DFT results

Formula, Space group, Case, Method, Remark, Energy difference ΔE with respect to the R-3m arrangement having 0% dissimilar-atom pairs [meV/atom]
ordered Sc0.4In0.4Al0.2N, "R3m, No. 160", R3m order with 25% unlike pairs, hybrid DFT (HSE06), doubtful: it includes the strain energy of another functional's geometry, 9.141
Cd2Pb2Se5Sn, "R3m, No. 160", R3m order with 25% unlike pairs, hybrid DFT (HSE06), doubtful: it includes the strain energy of another functional's geometry, 0.325